When CHCCH* dissociation into CHC* and CH* on Mo(110) is calculated with optB88-vdW//rev-vdW-DF2 (remark: the same calculation in rev-vdW-DF2 missed its lab check), the activation energy from the adsorbed reactant is 0.51 eV.

We ran optB88-vdW//rev-vdW-DF2 on the elementary step CO2* + * → CO* + O* on Ir(211) (remark: the same calculation in rev-vdW-DF2 missed its lab check) and found that its activation energy from the adsorbed reactant is 0.39 eV and its transition-state energy referenced to the vapour-phase reactant is -0.22 eV.

We ran RPBE//rev-vdW-DF2 on the elementary step CH3NH2* + * → CH2NH2* + H* on Ru(0001) and found that its activation energy from the adsorbed reactant is 0.92 eV and its transition-state energy referenced to the vapour-phase reactant is 0.29 eV.

We ran RPBE//rev-vdW-DF2 on the reaction SiI3CH3* → SiI2CH3* + I* on Si-terminated tetragonal MoSi2(112) (remark: the reactant is unbound in this method, so this means little) and found that its activation energy from the adsorbed reactant is 0.35 eV.

When the reaction HCOO* → HCO* + O* on Rh(211) is calculated with rev-vdW-DF2 (remark: this method missed its lab check), the activation energy from the adsorbed reactant is 1.43 eV.

When the reaction Cu(iPr-amd)* → Cu(CH3CH(CH2)NC(CH3)NCH(CH3)CH3)* + H* on Al-terminated θ-CuAl2(001) precovered with 21.9 Cu per nm² (1.83 nm² cell, iPr-amd: N,N'-diisopropylacetamidinate) is calculated with RPBE//rev-vdW-DF2 (remark: the surface itself rearranges; the layer rearranges into a lower form than its reference; counts from the reactant's rearranged layer; the top may be too high, as its layer is in a higher form than the reactant's; the layer is metastable), the activation energy from the adsorbed reactant is 1.70 eV.

We ran r2SCAN+rVV10//rev-vdW-DF2 on the reaction MoCpN* → Mo(Cp)* + N* on Mo/N-terminated β-Mo2N(001) (remark: the same calculation in rev-vdW-DF2 missed its lab check) and found that its activation energy from the adsorbed reactant is 0.56 eV.

We ran rev-vdW-DF2 on the reaction SiClI3* → SiI3* + Cl* on Si-terminated C49-TiSi2(021) (axes a < c < b) (remark: this method missed its lab check; the path may rise further; only an estimate, as no saddle converged; further bonds break past the saddle) and found that its activation energy from the adsorbed reactant is 0.19 eV and its transition-state energy referenced to the vapour-phase reactant is -0.42 eV.